a-In-Ga-Zn-O (In:Ga:Zn = 2:3:1) containing an F_i defect, at a site where it rests at charge -1 as a fluoride ion, with F bonded to Zn at 2.10 Å, In at 2.18 Å, In at 2.55 Å, In at 2.63 Å, Fermi level at the conduction band minimum, against ½F2 by HSE06 (remark: a learned potential made the glass; not checked against measurements; one site in one model) => formation energy at charge -1 -3.14 eV